DFT results

Within r2SCAN, LaCoO3 (space group Imma) is found to have a D(E) averaged from about 0.2 eV below to about 0.2 eV above EF of 0.098 states/eV per atom, a spin polarisation near the Fermi level of 93.65 % and a largest local spin magnetic moment μ_spin of 1.902 μB.

ZrSi₂O₆ (space group C222, orthorhombic) (biaxially strained by +2.4% in the (001) plane) was studied in PBE, where its effective mass of electrons equals 0.68 m_e.

Within PBEsol, MnP-type NiSi (space group Pnma) (+0.8% biaxial strain in the (001) plane) is found to have a maximum distance from Si to its first-shell neighbors of 2.689 Å and an ε⊥ (normal to the (001) plane) of -0.869 %.

In₂AlAs₃ (space group P3m1, trigonal) (uniaxially strained by -2% along [11̄00]) was studied in PBEsol, where its mean transverse normal strain equals 0.569 %.

Within PW91, SnGeTe2 (space group Cm) is found to have a calculated band gap of 0.22 eV.

InAl₂As₃ (space group I4̄m2, tetragonal) was studied in PET-MAD-S 1.6+D3(BJ) (machine-learned potential), where its softest optical mode frequency at q = 0 (negative if unstable) equals 66.95 cm⁻¹.

Ti₅Se₄ (space group I4/m, tetragonal) (biaxially strained by +1.5% in the (001) plane) was studied in r2SCAN, where its V/N equals 18.6 A^3/atom.

stannite Ag₂ZnSnTe₄ was studied in LDA (remark: doubtful: it includes the strain energy of another functional's geometry), where its E_f equals -0.13 eV per atom.

Within PBEsol, InGaAlN₃ (space group Imm2, orthorhombic) is found to have a K0 of 172 GPa.

TaFeAl₁₀ (space group P312, trigonal) was studied in PET-OMat-S (machine-learned potential) (remark: without LO-TO splitting), where its highest-frequency Γ mode without LO–TO splitting equals 394 cm⁻¹.

TiMoN₂ (space group P4/mmm, tetragonal) was studied in PBEsol, where its D(E) averaged from about 0.2 eV below to about 0.2 eV above EF equals 0.598 states/eV per atom and its mean magnitude of the group velocity on the Fermi surface equals 5.259 10⁵ m/s.

Within rVV10, GeSnS₃Se (space group P3m1, trigonal) (fixed ZrSnS₃Se cell) is found to have a c44 of 8.01 GPa.

Within PBEsol, trigonal Te is found to have a softest optical mode frequency at q = 0 (negative if unstable) of 80.80 cm⁻¹.

ScAg2Mg (space group Fm-3m) (-1.2% biaxial strain in the (110) plane) was studied in PET-OMAD-S (machine-learned potential), where its strain energy equals 2.382 meV atom⁻¹ and its mean in-plane stress σ∥ (positive = tensile) equals -1.803 GPa.

AuInI₄ (space group P3̄m1, trigonal) was studied in PBE+D3(BJ), where its mass per unit volume equals 6.788 g/cm³, its mean nearest-neighbour (NN) spacing equals 3.008 Å, its a equals 4.213 Å, its c-axis lattice parameter equals 26.08 Å and its average Au-site bond length (6 nearest neighbors) equals 2.926 Å.

3C-SiC (ε = +2.4% along [001], all other strain components zero) was studied in GFN1-xTB (tight binding), where its softest optical mode frequency at q = 0 (negative if unstable) equals 660.5 cm⁻¹.